Crystal	Space group	Case	Theory	Remark	E_form [eV/atom]
C5H4N2O3Te2	#2	-	DFT-LDA	-	-0.37
LaNi4Ag	#216	-	OFR2	-	-0.19
GaAl4NAs4	#44	-	r2SCAN+D3(BJ)	doubtful: it includes the strain energy of another functional's geometry	-0.56
ordered GaTe0.5Se0.5	#164	P-3m1 chemical order, 17% hetero-pairs	DFT-LDA	-	-0.40
UNi2P2	#129	-	HSE06 hybrid DFT	doubtful	-1.07
Ta3MnFe2	#123	-	DFT (PBEsol)	-	-0.21
SrRu2Sn2	#139	-	TM	-	-0.24
Sr2CN2H2	#164	-	rSCAN	-	-0.84
WMoSeTe3	#187	-	revTPSS	doubtful: it includes the strain energy of another functional's geometry	-0.30
NiCu	#221	-	PET-OMat-S (machine-learned potential)	-	0.08
La2Co2Ge	#166	-	r2SCAN meta-GGA	-	-0.22
MgHg3S4	R3m	-	DFT-LDA	-	-0.64